Computed values

O on the C site neighboring P on the Si site in 3C-silicon carbide (ground-state configuration in each charge state) was studied in HSE06 (remark: not checked against measurements), where its algebraically smallest eigenvalue of Pij, the elastic dipole tensor, in the +1 charge state with EF at the valence-band edge (positive if the crystal expands) equals -8.7 eV, its middle principal elastic dipole moment at charge +1, Fermi level at VBM (sign convention: positive expands the crystal) equals -8.7 eV and its maximum principal elastic dipole, charge +1, EF − E_VBM = 0 (positive for expansion) equals 19.2 eV.